Calculated properties

r2SCAN+rVV10 run on monoclinic Pt3S3SeTl2 (Pm, No. 6) finished: formation energy = -0.5 eV per atom
r2SCAN+rVV10 run on trigonal Ba2Cl2NNa (P-3m1, No. 164) finished: formation energy = -1.8 eV per atom
r2SCAN+U run on orthorhombic BaCrO4Si (Pmn21, No. 31) finished: formation energy = -2.8 eV per atom
DFT-LDA run on cubic cesium potassium scandium chloride (Cs2KScCl6) (Fm-3m, No. 225) finished: formation energy = -2.3 eV per atom
r2SCAN meta-GGA run on BaRuO4 (P21) finished: formation energy = -1.8 eV per atom
DFT (PBE) run on hexagonal lithium vanadium boride (LiV2B6) (P6/mmm, No. 191) finished: formation energy = -0.6 eV per atom
HSEsol run on orthorhombic BBeGaS4 (P222, No. 16) finished: formation energy = -0.8 eV per atom
r2SCAN meta-GGA run on orthorhombic rubidium scandium titanium oxide (RbScTi2O6) (Cmcm, No. 63) finished: formation energy = -3.3 eV per atom
r2SCAN+U run on CoF2 (I-42d) finished: formation energy = -2.1 eV per atom; vs measured: CoF2 (P42/mnm): formation enthalpy -692 kJ/mol (single crystal, 298 K)
DFT (PBE) run on tetragonal BK3P2 (P42/mnm, No. 136) finished: formation energy = -0.3 eV per atom
r2SCAN meta-GGA run on rhombohedral Li-Zr-Ga compound LiZr5Ga3 (R-3c, No. 167) finished: formation energy = -0.4 eV per atom
r2SCAN+D4 run on orthorhombic GaISe (Pca21, No. 29) finished: formation energy = -0.7 eV per atom
r2SCAN meta-GGA run on hexagonal vanadium molybdenum hydride (VMo3H4) (P63/mmc, No. 194) finished: formation energy = 0.0 eV per atom
r2SCAN meta-GGA run on Sr4MnO5 (P21/m) finished: formation energy = -2.7 eV per atom
r2SCAN+U run on monoclinic copper cobalt fluoride (CuCoF6) (P21/c, No. 14) finished: formation energy = -1.9 eV per atom
r2SCAN+rVV10 run on Sc2CSe (P63/mmc) finished: formation energy = -1.4 eV per atom
r2SCAN meta-GGA run on PuAsS (P4/nmm) finished: formation energy = -1.6 eV per atom
r2SCAN meta-GGA run on monoclinic F4Lu2O3Zr (Cm, No. 8) finished: formation energy = -4.1 eV per atom
r2SCAN meta-GGA run on tetragonal Mg-Zr compound MgZr (P4/nmm, No. 129) finished: formation energy = 0.0 eV per atom
r2SCAN meta-GGA run on triclinic Ag3VO4 (silver orthovanadate) (P-1, No. 2), spin-paired calculation finished: formation energy = -1.2 eV per atom
r2SCAN meta-GGA run on orthorhombic B7La2Si (Cmmm, No. 65) finished: formation energy = -0.6 eV per atom
DFT (PBE) run on CsCl-type CsBr (Pm-3m) finished: formation energy = -1.8 eV per atom; vs measured: formation enthalpy -400 kJ/mol (298 K)
r2SCAN+U run on NiMnSiO5 (C2/c) finished: formation energy = -2.1 eV per atom
r2SCAN+U run on triclinic cesium cobalt iron oxide (Cs4CoFe3O8) (P1, No. 1) finished: formation energy = -1.7 eV per atom